Calculated properties

Task: estimate the PBEsol on HSE06 geometries result for the W_Hf–Y_Hf center in baddeleyite-type hafnium dioxide (charge 0, spin 1/2, about C1 symmetry, nucleus: Hf with 7 O at 2.04 to 2.23 Å, 3.4 Å from the atom with the most spin) (remark: hardly checked against measurements for such a metal; the isotropic part lacks core polarization).
Answer: isotropic component of the ¹⁷⁷Hf hyperfine tensor 31.1 MHz and ¹⁷⁷Hf dipolar HFC A_dip (A∥ = A_iso + 2A_dip) 1.07 MHz